Li2AuAgZn2 (P-6m2); rSCAN (remark: doubtful: it includes the strain energy of another functional's geometry); E_f -0.3 eV/atom
PtAgCu4 (Pm); DFT (PBEsol); E_f 0.0 eV/atom